Computed values

Na2YbMoO4(PO4) (Ibca) by r2SCAN → D_calc 4.30 g/cm^3
orthorhombic Mg₂CrRh₃ (Cmmm) by r2SCAN → mean Bader charge on magnesium atoms 1.58 e, mean Bader charge on chromium atoms 0.93 e, mean Bader charge on rhodium atoms -1.37 e
triclinic K₂MnSi₄O₁₀ (P1̄) by r2SCAN+U → mean atomic volume 14.6 A^3/atom
CaTiO3 (R-3) by r2SCAN → ab-plane hole mass 2.2 m₀, hole mass parallel to the c-axis 14 m₀